First-principles data

intermetallic Mg3Rh2 (I4/mmm, #139)
functional: r2SCAN meta-GGA
calculated band gap: 0.00 eV

Ca2Ni3RhSb4 (P-4m2), 121Sb Mössbauer spectrum
functional: r2SCAN meta-GGA
mean isomer shift against InSb: 1.12 mm/s

Ca5B3N6 (Im-3m, #229)
functional: r2SCAN meta-GGA
colour CIELAB (L*): 36
colour CIELAB (a*): 4
colour CIELAB (b*): -7
colour CIELAB (C*): 8

intermetallic Sr4Ca3Ag2 (C2/m, #12)
functional: r2SCAN meta-GGA
elastic constant (C46): -0.9 GPa